{"formula": "Os9Ir", "sg": "R3m", "xc": "r2SCAN", "bulk modulus [GPa]": 423}
{"formula": "Ac2AgIn", "sg": "P4/mmm", "xc": "r2SCAN", "bulk modulus [GPa]": 46}
{"formula": "TlTaS3", "sg": "R-3", "xc": "r²SCAN+rVV10", "bulk modulus [GPa]": 39}
{"formula": "C15 GdMg2", "xc": "r2SCAN", "bulk modulus [GPa]": 42}
{"formula": "ZrCoSi3", "sg": "Cmmm", "xc": "PBE", "bulk modulus [GPa]": 153}
{"formula": "LiEu2MgH6", "sg": "P4/mmm", "xc": "r2SCAN", "bulk modulus [GPa]": 48}
{"formula": "NbW5B4", "sg": "Pmm2", "case": "no spin", "xc": "r2SCAN", "bulk modulus [GPa]": 333}
{"formula": "CaAu", "sg": "Cmcm", "xc": "r2SCAN", "bulk modulus [GPa]": 53}